First-principles data

According to r2SCAN ΔSCF on r2SCAN+rVV10 geometries, an N atom (in C8H21N2Si; bonded to 2 C and Si) of reacted SiH2(NEt2)2 (split into C8H21N2Si (on N and Si) and H (on Si)) on bare β-Si3N4(0001) (coverage 0.67 per nm²) (remark: its lab check passed, but had no case like this; the surface is metastable, as it has a lower form; other products may be lower) has a N 1s BE (vs. E_vac of the adsorbate-free surface, one-point calibration to experiment) of 404.60 eV, a N 1s binding energy shift relative to the substrate peak of 1.96 eV, a N 1s initial-state shift vs. the substrate line of 1.65 eV and a screening component of the substrate-referenced nitrogen 1s binding-energy shift of 0.31 eV.